[PBEsol] rhombohedral P4Te3 (#166) (remark: doubtful: it relaxed to a cell whose proportions differ from the given one's by over 8%): density of states within about 0.2 eV of the Fermi level = 0.192 states/eV per atom, shear modulus (Hill average) = 41.19 GPa, Young's modulus (Hill average) = 102.3 GPa, elastic constant C11 = 124.2 GPa, elastic constant C12 = 49.93 GPa, elastic constant C13 = 42.63 GPa
[rev-vdW-DF2] ZrTe2 (P63mc), +3.6% uniaxial strain along [11-20], other dimensions held: density of states within about 0.2 eV of the Fermi level = 0.328 states/eV per atom, energy relative to the unstrained cell = 7.561 meV/atom, uniaxial stress, positive in tension = 2.220 GPa
[PBEsol] trigonal NiPt2Co3 (#156): density of states within about 0.2 eV of the Fermi level = 1.018 states/eV per atom, spin polarisation near the Fermi level = -64.60 %, largest spin moment on one atom = 1.902 μB
[r2SCAN] orthorhombic SnAg3, under +4.5% shear between [010] and [001]: density of states within about 0.2 eV of the Fermi level = 0.267 states/eV per atom, energy relative to the unstrained cell = 3.187 meV/atom, shear stress = 1.186 GPa
[LDA] BaCd3O4 (Cmmm): density of states within about 0.2 eV of the Fermi level = 0.143 states/eV per atom
[r2SCAN] cubic CoMo2Ge (#216), lattice parameters set to Fe2CoGe values: density of states within about 0.2 eV of the Fermi level = 0.536 states/eV per atom, mean Fermi velocity = 3.517 10⁵ m/s, spin polarisation near the Fermi level = 73.43 %, largest spin moment on one atom = 0.772 μB
[r2SCAN-L] tetragonal Ni4Co3 (#139): density of states within about 0.2 eV of the Fermi level = 1.026 states/eV per atom, spin polarisation near the Fermi level = -72.64 %, largest spin moment on one atom = 1.740 μB
[PBEsol] B1-MoN (#225): density of states within about 0.2 eV of the Fermi level = 0.811 states/eV per atom, mean Fermi velocity = 6.269 10⁵ m/s, energy relative to the P63/mmc structure = 392.5 meV/atom
[r2SCAN] Fe2Pt3Ni3 (Cm): density of states within about 0.2 eV of the Fermi level = 0.870 states/eV per atom, spin polarisation near the Fermi level = -64.13 %, largest spin moment on one atom = 3.134 μB
[PBEsol] tetragonal PdRhAs (#129), -0.8% axial strain in the [100] direction: density of states within about 0.2 eV of the Fermi level = 0.147 states/eV per atom, energy relative to the unstrained cell = 0.433 meV/atom, uniaxial stress, positive in tension = -1.102 GPa
[PBEsol] rhombohedral AgPt2Mg4 (#166), ε_biax = -0.8% in the (0001) plane: density of states within about 0.2 eV of the Fermi level = 0.359 states/eV per atom, energy relative to the unstrained cell = 1.329 meV/atom, mean in-plane stress, positive in tension = -1.330 GPa
[r2SCAN] cubic LaTiO3 (Pm-3m): density of states within about 0.2 eV of the Fermi level = 0.407 states/eV per atom